Computed values

| formula | case | theory | remark | result |
|---|---|---|---|---|
| Ge(111) with a monolayer of H (one on each outermost Ge atom) | etch step (*Ge)3GeH + HF(g) + HF(g) → (*Ge)3GeF + HF(g) + H2(g) (HF replacing H, with a second HF as the proton's relay), 1.25 nm² cell | transition-state theory on HSE06-D3(BJ)//r²SCAN+rVV10 | r2SCAN+rVV10 missed its lab check on barriers | log10 of the rate constant of crossing the barrier in s⁻¹ (from the adsorbed state, 25 °C) -10.3; log10 of the rate constant of crossing the barrier in s⁻¹ (from the adsorbed state, 250 °C) -0.9; log10 of the rate constant of crossing the barrier in s⁻¹ (from the adsorbed state, 600 °C) 4.0 |
| otherwise clean Si(001)-2×1 with one As atom in the nearest like top site not bonded to the site | reaction Cl* + H* → HCl(g) (recombinative desorption) at the two atoms of one dimer (Si-Cl and Si-H), 2.36 nm² cell | transition-state theory on RPBE//r²SCAN+rVV10 | r2SCAN+rVV10 missed its lab check on barriers; the products lie above the transition state; the saddle may be that of another motion | log10 of the rate constant of crossing the barrier in s⁻¹ (400 °C) -4.0; log10 of the rate constant of crossing the barrier in s⁻¹ (600 °C) 0.3; log10 of the rate constant of crossing the barrier in s⁻¹ (800 °C) 3.0; log10 of the rate constant of crossing the barrier in s⁻¹ (1000 °C) 4.9 |
| otherwise clean Si(001) surface in its 2×1 reconstruction under +1.5% in-plane strain | reaction SiH2* → SiH* + H* (decomposition of an adsorbed fragment; the group's H moves to a surface Si atom that is two bonds from its site) bridging the two atoms of one dimer (Si and Si), 2.44 nm² cell | transition-state theory on r²SCAN+rVV10 | this method missed its lab check on barriers; the path was followed in a higher electronic state | log10 of the rate constant of crossing the barrier in s⁻¹ (400 °C) 4.2; log10 of the rate constant of crossing the barrier in s⁻¹ (600 °C) 6.2; log10 of the rate constant of crossing the barrier in s⁻¹ (800 °C) 7.5; log10 of the rate constant of crossing the barrier in s⁻¹ (1000 °C) 8.3 |
| β-Si3N4(0001) with 6.0 NH2 and 6.0 NH per nm² | etch step (*N)2SiF2 + HF(g) + NH3(g) → (*N)SiF3 + *NH + NH3(g) (HF breaking the Si-N back bond, with NH3 as the proton's relay; once the site has reacted with 1 HF; the site also has a dative bond to *NH2), 1.50 nm² cell | transition-state theory on rev-vdW-DF2//r²SCAN+rVV10 | r2SCAN+rVV10 missed its lab check on barriers | log10 of the rate constant of crossing the barrier in s⁻¹ (from the adsorbed state, 25 °C) -14.2; log10 of the rate constant of crossing the barrier in s⁻¹ (from the adsorbed state, 250 °C) -2.9; log10 of the rate constant of crossing the barrier in s⁻¹ (from the adsorbed state, 600 °C) 3.2 |
| GaN(0001), with OH on three in four of the top Ga atoms and H2O on the rest | reaction O-H* + HfCl4 → O-HfCl3* + HCl (first ligand exchange), 1.05 nm² cell | transition-state theory on rev-vdW-DF2//r²SCAN+rVV10 | r2SCAN+rVV10 missed its lab check on barriers; other bonds change too; the polar slab has an unscreened field | log10 of the rate constant of crossing the barrier in s⁻¹ (from the adsorbed state, 100 °C) 0.1; log10 of the rate constant of crossing the barrier in s⁻¹ (from the adsorbed state, 200 °C) 2.7; log10 of the rate constant of crossing the barrier in s⁻¹ (from the adsorbed state, 300 °C) 4.4; log10 of the rate constant of crossing the barrier in s⁻¹ (from the adsorbed state, 400 °C) 5.6 |
| OH-terminated α-cristobalite SiO2(101), 4.9 single SiOH/nm² | reaction O-HfCl3* + tBuOH → O-HfCl2(OtBu)* + HCl (co-reactant's ligand exchange; following O-H* + HfCl4 → O-HfCl3* + HCl; the grafted Hf is bonded to one O and one OH of the surface), 1.63 nm² cell | transition-state theory on ωB97M-V//r²SCAN+rVV10 | r2SCAN+rVV10 missed its lab check on barriers; the products lie above the transition state | log10 of the rate constant of crossing the barrier in s⁻¹ (from the adsorbed state, 100 °C) 0.1; log10 of the rate constant of crossing the barrier in s⁻¹ (from the adsorbed state, 200 °C) 2.7; log10 of the rate constant of crossing the barrier in s⁻¹ (from the adsorbed state, 300 °C) 4.3; log10 of the rate constant of crossing the barrier in s⁻¹ (from the adsorbed state, 400 °C) 5.5 |
| Ru(0001) with 8.9×10¹⁴ cm⁻² F adsorbed on the terrace | etch step *RuF4 + *F → RuF5(g) (the Ru is an adatom, and takes F from the terrace), 1.01 nm² cell | transition-state theory on rev-vdW-DF2//r²SCAN+rVV10 | not checked against measurements; its electronic state is in doubt; the products lie above the transition state | log10 of the rate constant of crossing the barrier in s⁻¹ (from the start of the path, 25 °C) 5.2; log10 of the rate constant of crossing the barrier in s⁻¹ (from the start of the path, 250 °C) 8.7; log10 of the rate constant of crossing the barrier in s⁻¹ (from the start of the path, 600 °C) 10.5 |
| otherwise H-covered Si(001)-2×1, with its top layer of Ge | reaction PHC(CH3)3* → PH2* + CH2C(CH3)2(g) (β-hydride elimination; the group's β H atom goes to the P atom that bore the alkyl) at the two atoms of one dimer (Ge-PHC(CH3)3 and Ge-H), 2.36 nm² cell | transition-state theory on ωB97M-V//r²SCAN+rVV10 with a CCSD(T) cluster correction | not checked against measurements; a lower path may exist | log10 of the rate constant of crossing the barrier in s⁻¹ (400 °C) -7.9; log10 of the rate constant of crossing the barrier in s⁻¹ (600 °C) -2.8; log10 of the rate constant of crossing the barrier in s⁻¹ (800 °C) 0.5; log10 of the rate constant of crossing the barrier in s⁻¹ (1000 °C) 2.7 |